First-principles data

near-interface N-Ga3 dangling bond for HfO₂ on GaN(0001), 1.3 Å deep in GaN, interface 2, N-face (0001̄) GaN/HfO₂ by HSE06 (remark: one site in one model; shallow levels aren't counted) => thermodynamically stable charge state for EF at the GaN valence band maximum 0.00 e